Calculated properties

crystal & case & method & remark & result \\
\hline
perovskite SrTiO3 with 1 In for Ti and 1 interstitial H in 8 formula units & lowest arrangement found, stress-free, space group P1, pseudocubic axes a ≤ b ≤ c & PBEsol on r2SCAN+rVV10 geometries & not checked against measurements & average indium Born charge along a 4.10 e; mean Born charge of indium in the b direction 3.97 e; average Born effective charge of In along the c axis 4.14 e; average oxygen Born charge along a -2.99 e; mean Born charge of oxygen in the b direction -2.83 e; average Born effective charge of O along the c axis -2.79 e \\
In/Cl co-substituted anatase TiO2 with 1 In on the Ti sublattice and 1 Cl on the O sublattice per 8 f.u. & lowest-energy config. found, stress σ = 0, s.g. P1, ideal anatase axes a ≤ b & PBEsol on r2SCAN+rVV10 geometries & not checked against measurements; functionals give different forms of the anatase cell & average indium Born charge along a 3.82 e; mean Born charge of indium in the b direction 3.24 e; average Born effective charge of In along the c axis 3.83 e; average titanium Born charge along a 6.07 e; mean Born charge of titanium in the b direction 4.95 e; average Born effective charge of Ti along the c axis 5.22 e \\